Simulation summary

formula; symmetry; theory; electronic density of states at the Fermi level N(EF) [per eV per atom]
HfZrIn2; Cmmm; r2SCAN; 0.55